Calculated properties

PBEsol+DMFT run on Pt4CoGe3 (space group I4/mmm, tetragonal) finished: largest lasting moment of a d shell in the paramagnet = 1.385 μB, largest instantaneous moment of a d shell = 1.734 μB, mass enhancement of the quasiparticles = 4.009
PBEsol+DMFT run on Fe5CoGa2 (space group Pbam) finished: largest lasting moment of a d shell in the paramagnet = 1.917 μB, largest instantaneous moment of a d shell = 2.388 μB
PBEsol+DMFT run on MnKCsCl4Br2 (space group I-4m2, tetragonal) finished: largest lasting moment of a d shell in the paramagnet = 3.301 μB, largest instantaneous moment of a d shell = 3.509 μB
PBEsol+DMFT run on Mn3Fe5 (space group I4/mmm, tetragonal) finished: largest lasting moment of a d shell in the paramagnet = 2.946 μB, largest instantaneous moment of a d shell = 3.287 μB
PBEsol+DMFT run on W2CrTaC3 (space group R3m, rhombohedral) finished: largest lasting moment of a d shell in the paramagnet = 0.275 μB, largest instantaneous moment of a d shell = 1.924 μB, mass enhancement of the quasiparticles = 1.126
PBEsol+DMFT run on delta′-niobium nitride finished: largest lasting moment of a d shell in the paramagnet = 0.000 μB, largest instantaneous moment of a d shell = 1.566 μB, mass enhancement of the quasiparticles = 1.072
PBEsol+DMFT run on Fe2B (diiron boride) (space group I4/mcm, tetragonal), at 4.5 gigapascals finished: largest lasting moment of a d shell in the paramagnet = 0.807 μB, largest instantaneous moment of a d shell = 1.905 μB, mass enhancement of the quasiparticles = 2.023
PBEsol+DMFT run on NiCoPt6Fe4 (space group P4/mmm, tetragonal) finished: largest lasting moment of a d shell in the paramagnet = 2.563 μB, largest instantaneous moment of a d shell = 2.807 μB
PBEsol+DMFT run on L12 TiPt3 (space group Pm-3m), -3% uniaxial strain along [110] finished: largest lasting moment of a d shell in the paramagnet = 0.108 μB, largest instantaneous moment of a d shell = 1.555 μB, mass enhancement of the quasiparticles = 1.081
PBEsol+DMFT run on RuMoCa2O6 (space group C2/m, monoclinic) finished: largest lasting moment of a d shell in the paramagnet = 0.625 μB, largest instantaneous moment of a d shell = 1.600 μB, mass enhancement of the quasiparticles = 1.819
PBEsol+DMFT run on Ni2Co6Ru (space group Immm, orthorhombic) finished: largest lasting moment of a d shell in the paramagnet = 0.924 μB, largest instantaneous moment of a d shell = 1.669 μB, mass enhancement of the quasiparticles = 2.240
PBEsol+DMFT run on Ni3Pt4Cu (space group I4/mmm, tetragonal) finished: largest lasting moment of a d shell in the paramagnet = 0.359 μB, largest instantaneous moment of a d shell = 1.072 μB, mass enhancement of the quasiparticles = 1.569
PBEsol+DMFT run on SnPd5P (space group P4/mmm, tetragonal) finished: largest lasting moment of a d shell in the paramagnet = 0.018 μB, largest instantaneous moment of a d shell = 0.738 μB, mass enhancement of the quasiparticles = 1.032
PBEsol+DMFT run on Co3VB2 (space group P6/mmm, hexagonal) finished: largest lasting moment of a d shell in the paramagnet = 0.724 μB, largest instantaneous moment of a d shell = 2.034 μB, mass enhancement of the quasiparticles = 1.537
PBEsol+DMFT run on ZnRh2Hf2 (space group Immm, orthorhombic), in the Hf2Co2Zn lattice finished: largest lasting moment of a d shell in the paramagnet = 0.000 μB, largest instantaneous moment of a d shell = 1.176 μB, mass enhancement of the quasiparticles = 1.017
PBEsol+DMFT run on NbTaZr2Ge2 (space group Immm, orthorhombic) finished: largest lasting moment of a d shell in the paramagnet = 0.054 μB, largest instantaneous moment of a d shell = 1.692 μB, mass enhancement of the quasiparticles = 1.024
PBEsol+DMFT run on CrCu2GeSe4 (space group I-42m, tetragonal) finished: largest lasting moment of a d shell in the paramagnet = 4.277 μB, largest instantaneous moment of a d shell = 4.371 μB
PBEsol+DMFT run on CoVBaP2 (space group I-4m2, tetragonal), at 3 gigapascals finished: largest lasting moment of a d shell in the paramagnet = 0.612 μB, largest instantaneous moment of a d shell = 1.953 μB, mass enhancement of the quasiparticles = 1.571
PBEsol+DMFT run on Fe2Sc4O (space group I4/mmm, tetragonal), in the Sc4Ga2O lattice finished: largest lasting moment of a d shell in the paramagnet = 1.553 μB, largest instantaneous moment of a d shell = 2.251 μB, mass enhancement of the quasiparticles = 3.149
PBEsol+DMFT run on half-Heusler ErNiSb (space group F-43m), -1% biaxial strain in the (110) plane finished: largest lasting moment of a d shell in the paramagnet = 0.000 μB, largest instantaneous moment of a d shell = 0.953 μB
PBEsol+DMFT run on MnLiTl2H6 (space group P-3m1, trigonal) finished: largest lasting moment of a d shell in the paramagnet = 2.163 μB, largest instantaneous moment of a d shell = 2.525 μB
PBEsol+DMFT run on Pd2CoTi2Si4 (space group P-3m1, trigonal), +1.6% uniaxial deformation along [11-20], cell otherwise fixed finished: largest lasting moment of a d shell in the paramagnet = 0.214 μB, largest instantaneous moment of a d shell = 1.629 μB, mass enhancement of the quasiparticles = 1.160
PBEsol+DMFT run on FeZn6 (space group Fm-3m), +3% biaxial strain in the (111) plane, other dimensions held finished: largest lasting moment of a d shell in the paramagnet = 0.577 μB, largest instantaneous moment of a d shell = 1.783 μB, mass enhancement of the quasiparticles = 1.468
PBEsol+DMFT run on CoLa2MgO6 (space group R-3, rhombohedral) finished: largest lasting moment of a d shell in the paramagnet = 0.984 μB, largest instantaneous moment of a d shell = 1.532 μB